DFT results

Compound; Symmetry; System; Method; Result
Ca2Ir2Ge; Immm; -; r²SCAN; calculated band gap Eg 0.00 eV
half-Heusler TiFeSb; -; -; r²SCAN, from the Fermi surface; ⟨ħω_p⟩ 3.17 eV
Cu7 Li11 Sb2; P-3m1, no. 164; -; r²SCAN; calculated band gap Eg 0.00 eV
Pb1 Sr6 Tl1; Pmm2, no. 25; NSP calculation; r²SCAN; "ρ 4.74 g/cm3; DOS at EF 0.962 per eV per atom"
Ag1 Li1 Na1 Sn1; F-43m, no. 216; -; PBEsol with the coupling to phonons; linear specific heat coefficient 4.16 mJ/(mol K²)
Au1 Cs2; Cmcm, no. 63; -; r²SCAN; "ρ 4.24 g/cm3; decomposition energy (negative if stable) 34 meV atom⁻¹; cohesive energy of the solid 1.81 eV per atom; DOS at EF 0.62 per eV per atom"
B1 Be2 Cu1 S4; I-4, no. 82; -; HSE06; calculated band gap Eg 3.05 eV
Al2 O6 Rb1 Ta1; R-3, no. 148; temperature: 300; r²SCAN; "Γ_4ph/Γ_total of heat-carrying phonons at room temperature (r2SCAN, BTE) 8 %; phonon mean-free-path at a normalised accumulated thermal conductivity of 0.5 at room temperature (Peierls–Boltzmann equation, r²SCAN) 17.9 nm"
LaIrC; P42/mmc; -; phonons alone in PBEsol, at 300 K; electron mean free path at room temperature 10.8 nm
Be1 Cl4 Mg1; I-4, no. 82; -; time-dependent LDA; main peak position of the TDDFT energy-loss function 20.3 eV
Cu2 Ga2 S1 Se3; C2, no. 5; -; the Wannier-Mott model (on r²SCAN's masses and permittivity); "exciton Bohr radius (Wannier-Mott model) 61.1 Å; Wannier-Mott exciton binding energy 0.013 eV"
F7 Lu2 Rb1; I-4m2, no. 119; -; r²SCAN; volume 17.8 A^3/atom
Ge2SCl2; Cmcm; -; HSE06; calculated band gap Eg 1.27 eV
Mg3CuIn2; P4/mmm; -; PBEsol; electron-phonon resistivity at 300 K 7.0 μΩ-cm
ordered SnSe0.5S0.5; R3m, no. 160; -; r²SCAN; "electron density-of-states effective mass 1.04 m_0; m*e along the lightest axis 0.18 m_0; heaviest principal electron mass 0.21 m_0; splitting between the lowest and next conduction bands at the conduction band minimum 1.27 eV; m*_DOS,h 0.80 m_0; hole effective mass in the lightest direction 0.18 m_0"
Bi1 Br2 F1; Immm, no. 71; -; vdW-DF-cx; "ρ 5.34 g/cm3; decomposition energy (negative if stable) 50 meV atom⁻¹"